DFT results

* dissociative electron ionisation of an isolated VO(OH) molecule giving neutral V(OH), O⁺ and 2 outgoing electrons: CCSD(T)//ωB97X-D3(BJ) (remark: not checked against measurements; a large triples correction) thermochemical onset at 0 K 20.19 eV
* m-HfO2, pair made of Si on the Hf site and Cu in an interstitial position (Si_Hf–Cu_i), most stable geometry for each charge state: HSE (remark: not checked against measurements) ΔV_rel (q = +1, EF = EV) -1.1 Å^3, charge-state +1 relaxation volume, Fermi level pinned to the conduction band edge -1.0 Å^3, biaxial strain coefficient of the formation energy ((001) plane, tensile strain positive) in charge state +1, Fermi energy at the valence-band maximum 184 meV/%, dE_f/dε (uniaxial stress ∥ [100], tensile ε > 0, q = +1, EF = E_VBM) 88 meV/%
* gas-phase reaction WEt5 → WHEt4 + C2H4: ωB97M(2)//PBE0-D3(BJ) (remark: not checked against measurements) Δ‡H at 298 K (one step) 88.1 kJ/mol
* underdense amorphous InGaZnO4 of density 4.75 g/cm³, In atom (bonded to 4 O; to 5 O without the defect; 2.16 Å from the defect) at an O vacancy (charge 0; the missing O was bonded to 3 In and 1 Ga; nearest metals In at 1.6 Å, In at 2.2 Å, In at 2.5 Å, Ga at 2.6 Å and Zn at 3.4 Å): LAK on r²SCAN geometries (remark: such values missed their lab check, which had only other elements; a learned potential made the glass) nuclear quadrupole interaction constant C_Q(¹¹⁵In) -152 MHz
* amorphous SiO2 with 4.1 OH per nm², band of the symmetric Si-Cl stretch of Cl bonded to Si (mixed with the skeletal bend at SiH bonded to two Cl and O; one mode per cell) at the reacting site after the step O-H* + SiHCl3 → O-SiHCl2* + HCl, 1.5 nm² cell: GGA-PBEsol (remark: such values missed their lab check in r2SCAN+rVV10; one small patch, and a learned potential made the glass; the product may have lower forms; less sure, as it couples to atoms that were held) ω_harm 491 cm-1
* Ta- and N-doped o-Hf0.5Zr0.5O2 (Pca2₁), Ta on 6.25% of cation sites and N on 3.12% of anion sites, unstressed, one Hf15Zr15Ta2O62N2 SQS, uniform polarization inversion, polar → tetragonal → reversed polar: r²SCAN (remark: not checked against measurements) switching barrier Eb 58.6 meV per formula unit, energy of the switched state referenced to the as-built state, dopants staying on the same sites -1.2 meV per formula unit, Ps along c (ΔP/2) 51.6 μC/cm2
* bare Ru(0001) slab, bis(ethylcyclopentadienyl)ruthenium adsorbed on a full inhibitor layer of iodoethane (bound by EtI → C2H4* + I* + ½ H2; 2.5 per nm²), 1.57 nm² supercell: transition-state theory on rev-vdW-DF2//r²SCAN+rVV10 (remark: not checked against measurements; with estimated vibrations) molecular desorption activation energy from the local Arrhenius slope at 250 °C 0.69 eV, log10 of the rate coefficient for molecular desorption in s⁻¹ at 150 °C 10.0, log10 of the rate coefficient for molecular desorption in s⁻¹ at 250 °C 11.6, log10 of the rate coefficient for molecular desorption in s⁻¹ at 350 °C 12.7
* amorphous In-Ga-Zn oxide (In:Ga:Zn = 2:1:1), In atom (bonded to 5 O; 3.67 Å from the defect) at interstitial H (charge -1; as H on metal; nearest metals Zn at 1.5 Å, Ga at 2.1 Å, In at 2.6 Å, In at 3.2 Å and Ga at 3.5 Å): r²SCAN (remark: not checked against measurements; a learned potential made the glass; usually not the lowest form at this charge; without the cell's charged background, about 0.2 eV higher per unit of positive charge; with the core hole its sign may differ) In 1s binding energy shift without final-state effects, relative to the In average in the defect-free film 0.27 eV, initial-state In 1s core-level shift (CLS) from the same atom's binding energy in the pristine structure 0.00 eV
* the gas-phase ligand exchange Ir(EtCp)(chd) + AlCl3 → Ir(chd)Cl + Al(EtCp)Cl2, chd: 1,3-cyclohexadiene: ωB97M-V//ωB97X-D3(BJ) Eckart tunneling correction factor for the highest transition state at 100 °C 1, Eckart tunneling correction factor for the highest transition state at 200 °C 1, Eckart tunneling correction factor for the highest transition state at 300 °C 1, Eckart tunneling correction factor for the highest transition state at 400 °C 1
* bare (0001) surface of β-Si3N4, band of the C-H stretch of CH3 bonded to N (the highest in wavenumber of 3 such; one mode per cell) at the reacting site after the step Hf(NEtMe)4 → Hf(NEtMe)3* + NEtMe*, cell area 1.5 nm²: r²SCAN+rVV10 (remark: such values missed their lab check in r2SCAN+rVV10; the product may have lower forms) ω_harm 3119 cm-1, ν_anh (Morse estimate) 2988 cm-1, harmonic freq. (deuterated, H → D) 2299 cm-1
* gaseous GeBr2I2⁺, doublet, cation of: dibromodiiodogermane: ωB97X-D3(BJ) zero-point energy correction 0.100 eV, lowest harmonic vibrational frequency 56 cm-1, harmonic wavenumber of the highest-frequency mode 395 cm-1
* wurtzite GaN with In on 25% of the cation sites, stress-free, one quasi-random Ga36In12N48 cell, single domain: r²SCAN (remark: the same calculation in r2SCAN+rVV10 missed its lab check) piezoelectric strain coefficient d33 3.7 pm/V, piezoelectric strain coefficient d31 -1.9 pm/V, piezoelectric strain coefficient d15 -3.9 pm/V, d33,f of a substrate-clamped film along the c axis 2.60 pm/V